DFT results

Task: estimate the ωB97M-V with measured sublimation enthalpies result for the process that consumes RuO4(g) and 4 H2(g) and evolves 4 H2O(g) per atom of solid ruthenium deposited (remark: this method missed its lab check).
Answer: change in enthalpy on reaction, ΔH, at 298 K -9.75 eV

Q: What does CCSD(T) with measured sublimation enthalpies give for the reaction MoCp(CO)2(NO)(g) + 11/3 O3(g) → Mo(s) + 7 CO2(g) + 5/2 H2(g) + 1/2 N2(g)?
A: The change in enthalpy on reaction, ΔH, at 298 K is -31.82 eV.

Q: What does CCSD(T) with measured sublimation enthalpies and rev-vdW-DF2's formation energy of the solid give for the net deposition reaction MoO2Cl2 (g) + 5 SiH2Cl2 (g) -> MoSi2 (s) + 3 SiCl2 (g) + 6 HCl (g) + 2 H2O (g)?
A: The change in enthalpy on reaction, ΔH, at 298 K is 5.11 eV.

Task: estimate the ωB97M-V with measured sublimation enthalpies result for the reaction RhH(CO)4(g) + 9/4 O2(g) → Rh(s) + 4 CO2(g) + 1/2 H2O(g) (remark: this method missed its lab check).
Answer: change in enthalpy on reaction, ΔH, at 298 K -12.17 eV

Q: What does ωB97M-V with measured sublimation enthalpies give for the reaction Ir(MeCp)(cod)(g) + 4/11 (CH3)3CNH2(g) → Ir(s) + 1.886 cod(g) + 4/11 HCN(g) (cod: 1,5-cyclooctadiene) (remark: this method missed its lab check)?
A: The change in enthalpy on reaction, ΔH, at 298 K is 1.06 eV.

Task: estimate the ωB97M-V with measured sublimation enthalpies and rev-vdW-DF2's formation energy of the solid result for the reaction Ni(Me-amd)2(g) + 2/3 Si3H8(g) → NiSi2(s) + 2 HMe-amd(g) + 5/3 H2(g) (HMe-amd: N,N'-dimethylacetamidine, Me-amd: N,N'-dimethylacetamidinate) (remark: this method missed its lab check).
Answer: change in enthalpy on reaction, ΔH, at 298 K -3.12 eV